Q: What does r2SCAN give for Ti2NaN3 (01-13) in P-3m1?
A: The surface energy is 1.2 J/m².

Q: What does r2SCAN give for Y4SrO6 (110) in Cmcm (remark: perhaps lowered by a distortion)?
A: The surface energy is 0.8 J/m².

Task: estimate the r2SCAN result for Al6Ga8Sr12O32Te (130) in I-4.
Answer: surface energy 1.0 J/m²

Q: What does r2SCAN give for the (100) surface of Zr4Ni2In5 in P2/m (no spin)?
A: The surface energy is 1.2 J/m².

Task: estimate the r2SCAN+rVV10 result for BaLi2GeTe4 (211) in I-42m.
Answer: surface energy 0.5 J/m²

Task: estimate the r2SCAN result for NbTa (211) in P42/mmc.
Answer: surface energy 2.5 J/m²

Task: estimate the r2SCAN result for Ta2CaSr3O9 (211) in P21/c.
Answer: surface energy 1.2 J/m²

Q: What does r2SCAN give for Zr9Hf3O4 (11-23) in R32?
A: The surface energy is 1.9 J/m².

Q: What does r2SCAN give for CdMg2As2 (210) in Pmma (remark: may be polar)?
A: The surface energy is 0.7 J/m².

Task: estimate the r2SCAN+rVV10 result for AgCsTe (02-21) in R-3 (remark: perhaps lowered by a distortion).
Answer: surface energy 0.3 J/m²

Task: estimate the r2SCAN result for wurtzite-derived TiZnN2 (210).
Answer: surface energy 1.8 J/m²

Task: estimate the r2SCAN result for half-Heusler PtHfGe (100) in F-43m.
Answer: surface energy 2.1 J/m²